Formula & Symmetry & Case & Method & Remark & Ballistic conductance per width (Fermi level shifted by -0.2 eV) [G₀/nm] & Ballistic conductance per width (Fermi level shifted by -0.1 eV) [G₀/nm] & Ballistic conductance per width (Fermi level shifted by +0.1 eV) [G₀/nm] & Ballistic conductance per width (Fermi level shifted by +0.2 eV) [G₀/nm] \\
\hline
Re & P6$_3$/mmc, no. 194 & unsupported (10$\bar{1}$1) film with a thickness of 1.9 nm, made, 18 atomic planes, top and bottom Re-terminated and truncated 0.35 Å above the next plane, [11$\bar{2}$$\bar{3}$] transport at 300 K & r2SCAN & not checked against measurements & 18.6 & 18.4 & 15.9 & 16.7 \\